Simulation summary

Zr2SnGeO8 (space group I-42m) was studied in PBE, where its bulk modulus B0 equals 185 GPa.
PdNi₂ (space group #139) was studied in MACE-MPA-0 (machine-learned potential), where its bulk modulus B0 equals 188 GPa.
LiZnP (space group F-43m) was studied in PBEsol, where its bulk modulus B0 equals 71 GPa.
Within PET-OMat-S+D3(BJ) (machine-learned potential), CsK₃I₂Br₂ (space group #139) is found to have a bulk modulus B0 of 13 GPa.